Calculated properties

C [Fd-3m], Zn on C's site, charge +1, 3 unpaired electrons, no free-carrier scattering, 1e20 defects/cm³ / HSE06 (partly with r²SCAN force constants) + T-matrix and Boltzmann transport (remark: the same calculation in r2SCAN missed its lab check on dopants that give free carriers; leaves out scattering by the defect's spin or reorientation; from a small supercell, whose images affect the defect strongly) / average inverse relaxation time for phonon-defect scattering at 4 THz (force-constant change ΔK only) 0.26 ns⁻¹ / average inverse relaxation time for phonon-defect scattering at 6 THz (force-constant change ΔK only) 1.5 ns⁻¹ / average inverse relaxation time for phonon-defect scattering at 8 THz (force-constant change ΔK only) 5.8 ns⁻¹ / average inverse relaxation time for phonon-defect scattering at 12 THz (force-constant change ΔK only) 150 ns⁻¹ / average inverse relaxation time for phonon-defect scattering at 16 THz (force-constant change ΔK only) 130 ns⁻¹ / average inverse relaxation time for phonon-defect scattering at 24 THz (force-constant change ΔK only) 96 ns⁻¹
4H-silicon carbide, Mo-on-Si substitution, 4H polytype, quasi-cubic (k) Si site, neutral, 2 unpaired electrons, 1e20 defects/cm³ / r²SCAN + T-matrix and Boltzmann transport (remark: this method missed its lab check; leaves out scattering by the defect's spin or reorientation) / average inverse relaxation time for phonon-defect scattering at 2 THz (force-constant change ΔK only) 0.19 ns⁻¹ / average inverse relaxation time for phonon-defect scattering at 3 THz (force-constant change ΔK only) 1.1 ns⁻¹ / average inverse relaxation time for phonon-defect scattering at 4 THz (force-constant change ΔK only) 4.8 ns⁻¹ / average inverse relaxation time for phonon-defect scattering at 6 THz (force-constant change ΔK only) 120 ns⁻¹ / average inverse relaxation time for phonon-defect scattering at 8 THz (force-constant change ΔK only) 120 ns⁻¹ / average inverse relaxation time for phonon-defect scattering at 12 THz (force-constant change ΔK only) 46 ns⁻¹
monoclinic gallium(III) oxide, Li-on-Ga substitution, tetrahedral Ga site, charge -2, no free-carrier scattering, 1e20 defects/cm³ / r²SCAN + T-matrix and Boltzmann transport (remark: this method missed its lab check on dopants that give free carriers; the defect's scattering is probably a little low; the change in the bonds probably reaches beyond the atoms calculated; the longest shear waves are probably too slow) / average inverse relaxation time for phonon-defect scattering at 1 THz (force-constant change ΔK only) 0.33 ns⁻¹
zinc oxide, Al-on-Zn substitution, charge +1, no free-carrier scattering, 1e20 defects/cm³ / r²SCAN + T-matrix and Boltzmann transport (remark: this method missed its lab check on dopants that give free carriers; the defect's scattering is probably a little low; the longest shear waves are probably too slow) / average inverse relaxation time for phonon-defect scattering at 0.5 THz (force-constant change ΔK only) 0.021 ns⁻¹ / average inverse relaxation time for phonon-defect scattering at 1 THz (force-constant change ΔK only) 0.26 ns⁻¹
cubic boron arsenide, interstitial Fe atom, neutral, 2 unpaired electrons, 1e20 defects/cm³ / HSE06 (partly with r²SCAN force constants) + T-matrix and Boltzmann transport (remark: the same calculation in r2SCAN missed its lab check; leaves out scattering by the defect's spin or reorientation; from a small supercell, whose images affect the defect strongly) / average inverse relaxation time for phonon-defect scattering at 1.5 THz (force-constant change ΔK only) 0.13 ns⁻¹ / average inverse relaxation time for phonon-defect scattering at 2 THz (force-constant change ΔK only) 0.45 ns⁻¹ / average inverse relaxation time for phonon-defect scattering at 3 THz (force-constant change ΔK only) 3.2 ns⁻¹ / average inverse relaxation time for phonon-defect scattering at 4 THz (force-constant change ΔK only) 22 ns⁻¹ / average inverse relaxation time for phonon-defect scattering at 6 THz (force-constant change ΔK only) 69 ns⁻¹ / average inverse relaxation time for phonon-defect scattering at 8 THz (force-constant change ΔK only) 68 ns⁻¹